Simulation summary

According to BEEF-vdW, the neutral Rh_{Au} defect in SrRhAuGa2 [P4/nmm] (30-atom supercell, referenced to the pure elements) (remark: doubtful: it includes the strain energy of another functional's geometry) has an E_f of -0.38 eV.
According to GGA-PBEsol, CoPtNi3 [R3m] has an enthalpy of formation of 0.05 eV/atom.